Simulation summary

We ran PBEsol on rescaled r2SCAN geometries on a freestanding 1.28-nm-thick (001)-oriented thin film of RhSi (Pnma) (16 atomic layers, both faces Si-terminated and cut 0.93 Å above the next Rh layer, 300 K, current along [010]) (remark: not checked against measurements) and found that its ballistic conductance per width (Fermi level shifted by -0.2 eV) is 6.55 G₀/nm, its ballistic conductance per width (Fermi level shifted by -0.1 eV) is 6.93 G₀/nm, its ballistic conductance per width (Fermi level shifted by +0.1 eV) is 10.2 G₀/nm and its ballistic conductance per width (Fermi level shifted by +0.2 eV) is 11.3 G₀/nm.
We ran r²SCAN on a freestanding 1.66-nm-thick (101)-oriented thin film of IrSi (Pnma) (24 atomic layers, both faces Ir-terminated and cut 0.21 Å above the next Si layer, 300 K, current along [10-1]) (remark: not checked against measurements; magnetic here, unlike the bulk, perhaps spuriously; functionals differ widely on its moments) and found that its ballistic conductance per width is 4.99 G₀/nm, its ballistic conductance per cross-sectional area is 0.233 ×10¹⁵ S/m², its ratio to the bulk's ballistic conductance per area is 0.898, its ratio to the bulk's conductivity (at the same constant relaxation time) is 0.740 and its share of the ballistic conductance in the majority spin channel is 49 %.
We ran r²SCAN on a freestanding 0.67-nm-thick (100)-oriented thin film of NbP (I4_1md) (4 atomic layers, with 2.6 Cl atoms/nm² adsorbed in an ordered layer on the top face, 300 K, current along [010]) (remark: not checked against measurements) and found that its ballistic conductance per width is 2.97 G₀/nm, its ballistic conductance per cross-sectional area is 0.343 ×10¹⁵ S/m², its ratio to the bulk's ballistic conductance per area is 5.68, its ratio to the bulk's conductivity (at the same constant relaxation time) is 2.98 and its ratio to the clean film's ballistic conductance (along the same crystal direction) is 0.725.
We ran RPBE on rescaled r2SCAN geometries on a freestanding 1.19-nm-thick (101)-oriented thin film of MoSi2 (I4/mmm) (12 atomic layers, both faces Si-terminated and cut 0.99 Å above the next Mo layer, with 7.4 Cl atoms/nm² adsorbed in an ordered layer on the top face, 300 K, current along [010]) (remark: not checked against measurements; the adsorbed atoms are so close that they probably repel and overlap) and found that its ballistic conductance per width (Fermi level shifted by -0.2 eV) is 5.76 G₀/nm, its ballistic conductance per width (Fermi level shifted by -0.1 eV) is 5.27 G₀/nm, its ballistic conductance per width (Fermi level shifted by +0.1 eV) is 3.88 G₀/nm and its ballistic conductance per width (Fermi level shifted by +0.2 eV) is 3.44 G₀/nm.